An O atom (bonded to 1 In, 1 Ga and 1 Zn at 1.84 to 2.08 Å) in amorphous InGaZnO4 of low density (5.24 g/cm³) (defect-free, quenched sample 8) was studied in HSE06 on r²SCAN geometries (remark: such values missed their lab check; a learned potential made the glass), where its ¹⁷O QCC (C_Q) equals 5.50 MHz.